DFT results

Crystal & Case & Functional & Remark & Result \\
\hline
In-Ga-Zn oxide (amorphous, 5:1:6 metal atomic ratio) & Zn atom (bonded to 4 O; 3.77 Å from the defect) at an O vacancy holding one H (charge +1; as H on metal; the missing O was bonded to 2 In and 2 Zn; nearest metals Zn at 1.7 Å, In at 2.0 Å, In at 2.6 Å, Zn at 2.8 Å and Zn at 3.0 Å) & DFT-r2SCAN & not checked against measurements; a learned potential made the glass; without the cell's charged background, about 0.2 eV higher per unit of positive charge; with the core hole its sign may differ & Zn 1s binding energy shift without final-state effects, relative to the Zn average in the defect-free film 0.33 eV; Zn 1s binding energy shift in the initial-state approximation, relative to the same atom without the defect 0.11 eV \\
an adlayer of atomic F on Rh(100) & 1.16 nm² cell & r2SCAN+rVV10//rev-vdW-DF2 & - & mean formation energy per adsorbate at 17.2 per nm², against F$_2$(g) -2.43 eV; mean formation energy per adsorbate at 18.1 per nm², against F$_2$(g) -2.30 eV \\